vanadium dioxide fluoride (#9) by r²SCAN shifted to the HSE06 gap => n(0) 2.17, ε∞ 4.70, index of refraction at 589 nm 2.27, long-wavelength Δn 0.164, birefringence value (Δn) at λ = 589 nm 0.167, constringence 15
CH₅ClNO₃PZn (#14) by r²SCAN+rVV10 shifted to the HSE06 gap => n(0) 1.63, ε∞ 2.66, index of refraction at 589 nm 1.65, long-wavelength Δn 0.016, birefringence value (Δn) at λ = 589 nm 0.017, constringence 62
Fr₂NaPuCl₆ (#225) by r²SCAN+rVV10 shifted to the HSE06 gap => n(0) 1.65, ε∞ 2.71, index of refraction at 589 nm 1.66, constringence 57, absorption threshold for vertical transitions at α = 1 μm⁻¹ 4.03 eV, computed absorption onset relative to the band gap 0.27 eV
TlCuPaS₃ (#63) by r²SCAN shifted to the HSE06 gap => n(0) 2.48, ε∞ 6.15, index of refraction at 589 nm 2.66, long-wavelength Δn 0.181, birefringence value (Δn) at λ = 589 nm 0.255, absorption threshold for vertical transitions at α = 1 μm⁻¹ 2.30 eV
CsCdBrCl₂ (#123) by r²SCAN+rVV10 shifted to the HSE06 gap => n(0) 1.84, ε∞ 3.38, index of refraction at 589 nm 1.88, long-wavelength Δn 0.039, birefringence value (Δn) at λ = 589 nm 0.049, constringence 24
BaLa₈CoSi₆O₂₆ (#1) by r²SCAN+U shifted to the HSE06 gap => n(0) 1.85, ε∞ 3.42, index of refraction at 589 nm 1.87, long-wavelength Δn 0.016, birefringence value (Δn) at λ = 589 nm 0.017, constringence 51
RbThSe₂F (#11) by r²SCAN+rVV10 shifted to the HSE06 gap => n(0) 2.11, ε∞ 4.44, index of refraction at 589 nm 2.22, long-wavelength Δn 0.301, birefringence value (Δn) at λ = 589 nm 0.376, constringence 13
Ba2BiTaO6 (C2/m) by r²SCAN shifted to the HSE06 gap => n(0) 2.20, ε∞ 4.83, index of refraction at 589 nm 2.27, long-wavelength Δn 0.017, birefringence value (Δn) at λ = 589 nm 0.015, constringence 21
Rb₂Tl₃GaBr₆ (#12) by r²SCAN+rVV10 shifted to the HSE06 gap => n(0) 2.01, ε∞ 4.02, index of refraction at 589 nm 2.10, long-wavelength Δn 0.017, birefringence value (Δn) at λ = 589 nm 0.018, constringence 14
C12H8Cl2N4Ni (P21/c) by r²SCAN+rVV10 shifted to the HSE06 gap => n(0) 1.80, ε∞ 3.24, index of refraction at 589 nm 1.85, long-wavelength Δn 0.346, birefringence value (Δn) at λ = 589 nm 0.384, constringence 22
Li₂CaPuCl₈ (#2) by r²SCAN+rVV10 shifted to the HSE06 gap => n(0) 1.75, ε∞ 3.05, index of refraction at 589 nm 1.79, long-wavelength Δn 0.083, birefringence value (Δn) at λ = 589 nm 0.102, absorption threshold for vertical transitions at α = 1 μm⁻¹ 3.10 eV
Ba₂Cu₂ZrSe₅ (#12) by r²SCAN+rVV10 shifted to the HSE06 gap => n(0) 2.96, ε∞ 8.76, index of refraction at 589 nm 3.63, long-wavelength Δn 0.380, birefringence value (Δn) at λ = 589 nm 1.349, absorption threshold for vertical transitions at α = 1 μm⁻¹ 0.92 eV